First-principles data

MoCp(CO)2(NO) adsorbed on Mo(110) precovered with 4.6 O per nm², 1.75 nm² cell by optB88-vdW//rev-vdW-DF2 (remark: the same calculation in rev-vdW-DF2 missed its lab check on clean surfaces; an adsorbed state may be short-lived; it may split as it lands) => weakening of adsorption relative to the clean surface (positive if weaker) 0.14 eV
HBr adsorbed on Al/Sc-terminated Al3Sc(111) precovered with 8.6 Br per nm², 1.16 nm² cell by r²SCAN+rVV10//rev-vdW-DF2 (remark: the same calculation in rev-vdW-DF2 missed its lab check on clean surfaces; an adsorbed state may be short-lived; it binds differently on the clean surface) => weakening of adsorption relative to the clean surface (positive if weaker) 0.20 eV
SiH4 adsorbed on Ni/Si-terminated NiSi(111) precovered with 1.9 dmap per nm², 1.54 nm² cell, dmap: 1-dimethylamino-2-propoxide by r²SCAN+rVV10//rev-vdW-DF2 (remark: the same calculation in rev-vdW-DF2 missed its lab check on clean surfaces; an adsorbed state may be short-lived; the layer has a lower arrangement that the search missed; the clean surface's cell may differ in width; it binds differently on the clean surface) => weakening of adsorption relative to the clean surface (positive if weaker) -0.20 eV
NH2NH adsorbate on Ru(0001) with a preadsorbed Me-amd density of 3.1 nm⁻², 1.59 nm² cell, Me-amd: N,N'-dimethylacetamidinate by RPBE//rev-vdW-DF2 (remark: the same calculation in rev-vdW-DF2 missed its lab check on clean surfaces; the clean surface's cell may differ in width) => weakening of adsorption relative to the clean surface (positive if weaker) 1.29 eV
atomic H adsorbed on Al-terminated θ-CuAl2(001) precovered with 2.2 dmap per nm², 1.83 nm² cell, dmap: 1-dimethylamino-2-propoxide by r²SCAN+rVV10//rev-vdW-DF2 (remark: the same calculation in rev-vdW-DF2 missed its lab check on clean surfaces; the surface itself rearranges; the clean surface's cell may differ in width) => weakening of adsorption relative to the clean surface (positive if weaker) -0.23 eV
adsorbed SiH2Cl on a CoSi(100) surface terminated by cobalt and silicon and already carrying 2.6 acetylacetonate ligands per square nanometer, 1.56 nm² cell, acac: acetylacetonate by r²SCAN+rVV10//rev-vdW-DF2 (remark: the same calculation in rev-vdW-DF2 missed its lab check on clean surfaces; the slab's lower magnetic state isn't used; the clean surface's cell may differ in width) => weakening of adsorption relative to the clean surface (positive if weaker) 0.81 eV
SiH2I2 adsorbed on Si-terminated NbSi2(10-12) precovered with 3.9 N(CH3)2 per nm², 1.53 nm² cell by optB88-vdW//rev-vdW-DF2 (remark: the same calculation in rev-vdW-DF2 missed its lab check on clean surfaces; an adsorbed state may be short-lived; it may split as it lands; an adsorbate has partly split; it binds differently on the clean surface) => weakening of adsorption relative to the clean surface (positive if weaker) 0.99 eV
NH2NH adsorbate on Rh(111) with a preadsorbed Me-amd density of 2.5 nm⁻², 1.57 nm² cell, Me-amd: N,N'-dimethylacetamidinate by rev-vdW-DF2 (remark: this method missed its lab check on clean surfaces; the clean surface's cell may differ in width) => weakening of adsorption relative to the clean surface (positive if weaker) 0.27 eV
Ir(MeCp)(cod) adsorbed on Ir(111) precovered with 7.4 O per nm², 1.61 nm² cell, cod: 1,5-cyclooctadiene by optB88-vdW//rev-vdW-DF2 (remark: the same calculation in rev-vdW-DF2 missed its lab check on clean surfaces; includes a transfer of charge that depends on the cell, and is probably overstated; it binds differently on the clean surface) => weakening of adsorption relative to the clean surface (positive if weaker) -0.15 eV
PF3 on the Si-terminated IrSi(011) surface (axes b < a < c) with a precoverage of 16.5 Si per nm², 1.57 nm² cell by RPBE//rev-vdW-DF2 (remark: the same calculation in rev-vdW-DF2 missed its lab check on clean surfaces; it binds differently on the clean surface) => weakening of adsorption relative to the clean surface (positive if weaker) 0.88 eV
H2 adsorbed on Al/Co-terminated CoAl(110) precovered with 7.7 CH3 per nm², 0.91 nm² cell by r²SCAN+rVV10//rev-vdW-DF2 (remark: the same calculation in rev-vdW-DF2 missed its lab check on clean surfaces; it may split as it lands; an adsorbed state may be short-lived; the slab's lower magnetic state isn't used) => weakening of adsorption relative to the clean surface (positive if weaker) -0.02 eV
SiHI2 on Ni-terminated δ-Ni2Si(100) (b < a < c setting) with 5.7 Cl nm⁻² preadsorbed, 1.05 nm² cell by r²SCAN+rVV10//rev-vdW-DF2 (remark: the same calculation in rev-vdW-DF2 missed its lab check on clean surfaces; an adsorbed state may be short-lived) => weakening of adsorption relative to the clean surface (positive if weaker) 0.91 eV
HI adsorbed on Al-terminated RuAl(100) precovered with 5.6 I per nm², 1.07 nm² cell by optB88-vdW//rev-vdW-DF2 (remark: the same calculation in rev-vdW-DF2 missed its lab check on clean surfaces; an adsorbed state may be short-lived; it binds differently on the clean surface) => weakening of adsorption relative to the clean surface (positive if weaker) -0.16 eV
SiH3Cl adsorbed on Si-terminated TaSi2(10-12) precovered with 6.5 I per nm², 1.53 nm² cell by r²SCAN+rVV10//rev-vdW-DF2 (remark: the same calculation in rev-vdW-DF2 missed its lab check on clean surfaces; the surface itself rearranges; an adsorbed state may be short-lived; it may split as it lands; it binds differently on the clean surface) => weakening of adsorption relative to the clean surface (positive if weaker) 0.76 eV
AlH(CH3)2 adsorbate on gamma-TiAl(110) (Al termination) precovered with I at 7.3 nm⁻², 1.37 nm² cell by RPBE//rev-vdW-DF2 (remark: the same calculation in rev-vdW-DF2 missed its lab check on clean surfaces; the surface itself rearranges; the layer rearranges into a lower form than its reference; an adsorbed state may be short-lived; the layer has a lower arrangement that the search missed; the search may have missed a lower arrangement of the layer; may include a further rebuilding of the surface; it binds differently on the clean surface) => weakening of adsorption relative to the clean surface (positive if weaker) 0.71 eV
SiCl2SiCl3 on Si-terminated tetragonal WSi2(112) in the presence of preadsorbed nitrogen (4.8 × 10¹⁴ atoms/cm²), 1.24 nm² cell by r²SCAN+rVV10//rev-vdW-DF2 (remark: the same calculation in rev-vdW-DF2 missed its lab check on clean surfaces; the surface itself rearranges; the layer rearranges into a lower form than its reference; an adsorbed state may be short-lived) => weakening of adsorption relative to the clean surface (positive if weaker) 0.22 eV
H2 adsorbed on Al/Rh-terminated RhAl(110) precovered with 4.9 I per nm², 1.01 nm² cell by rev-vdW-DF2 (remark: this method missed its lab check on clean surfaces; it may split as it lands) => weakening of adsorption relative to the clean surface (positive if weaker) 0.37 eV
SiH3CH3 adsorbed on Si-terminated MnP-type RhSi(011) (axes b < a < c) precovered with 4.4 CH2CHCH2 per nm², 1.58 nm² cell by optB88-vdW//rev-vdW-DF2 (remark: the same calculation in rev-vdW-DF2 missed its lab check on clean surfaces; it binds differently on the clean surface) => weakening of adsorption relative to the clean surface (positive if weaker) 0.05 eV